crystal & system & theory & remark & result \\
\hline
clean tungsten (110) surface & tris(tert-butoxy)(hydroxy)silane adsorbed on a full inhibitor layer of (dimethylamino)trimethylsilane (bound by SiMe3(NMe2) → SiC5H14N* + ½ H2; 2.0 per nm²), less one molecule per cell,, lateral cell area: 1.48 nm² & rev-vdW-DF2//r2SCAN+rVV10 & not checked against measurements & molecular adsorption energy (negative if bound) -1.26 eV \\
a-HfO$_{2}$ slab with 6.7 surface OH per nm² & reaction O-H* + GaMe3 → O-GaMe2* + CH4 (GaMe3 = trimethylgallium) at a full inhibitor layer of (dimethylamino)trimethylsilane (bound by SiMe3(NMe2) + H* → SiC3H9* + C2H7N; 2.5 per nm²), supercell area 1.19 nm², p$_{gas}$ = 10 Pa & transition-state theory on ωB97M-V//r2SCAN+rVV10 & not checked against measurements; one patch of a glass that a learned potential made; with estimated vibrations & Arrhenius activation energy of the reaction from the adsorbed state (250 °C) 0.78 eV; log10 of the rate constant of the reaction from the adsorbed state in s⁻¹ (250 °C) 5.6; log10 of the reverse rate constant in s⁻¹ (250 °C) -5.3; log10 of the rate constant of desorption of the gaseous product in s⁻¹ (250 °C) 12.8; log10 of the reaction probability per collision (250 °C) -6.5 \\
a-SiO$_{2}$ slab with 4.1 surface OH per nm² & reaction O-H* + AlHMe2 → O-AlHMe* + CH4 (AlHMe2 = hydridodimethylaluminium), lateral cell area: 1.45 nm² & HSE06-D3(BJ)//r2SCAN+rVV10 & not checked against measurements; one patch of a glass that a learned potential made; the slab has a lower form & reaction energy (from the separated reactants to the separated products) -2.78 eV \\
clean TiN(100) & MoCl5 adsorbed on a full inhibitor layer of methanesulfonic acid (bound by MeSO3H → CH3SO3* + ½ H2; 5.6 per nm²), lateral cell area: 1.78 nm² & transition-state theory on optB88-vdW//r2SCAN+rVV10 & not checked against measurements; the adsorbed precursor is ionized, so this holds only at about one per cell; with estimated vibrations & Arrhenius activation energy of molecular desorption (400 °C) 0.88 eV; log10 of the rate constant of molecular desorption in s⁻¹ (250 °C) 8.3; log10 of the rate constant of molecular desorption in s⁻¹ (400 °C) 10.2; log10 of the rate constant of molecular desorption in s⁻¹ (550 °C) 11.4 \\
bare Ru(0001) & reaction RuO4 → RuO3* + O* at a full inhibitor layer of butanoic acid (bound by nPrCOOH → C4H7O2* + ½ H2; 6.3 per nm²), less one molecule per cell,, 1.57 nm² cell & r2SCAN+rVV10 & not checked against measurements; the inhibitors move aside, over an unknown barrier; the top may be a constrained point on the way into the layer & transition-state energy (relative to the separated reactants) -0.47 eV; shift of the transition-state energy by the inhibitor (inhibited less uninhibited surface, each at its best site) 4.79 eV \\
clean copper (111) surface & bis(acetylacetonato)dicarbonylruthenium adsorbed on a full inhibitor layer of aniline (bound by aniline → C6H6N* + ½ H2; 5.4 per nm²), less one molecule per cell,, lateral cell area: 1.48 nm² & transition-state theory on optB88-vdW//r2SCAN+rVV10 & not checked against measurements; with estimated vibrations & log10 of the rate constant of molecular desorption in s⁻¹ (150 °C) 10.8; log10 of the rate constant of molecular desorption in s⁻¹ (250 °C) 12.3 \\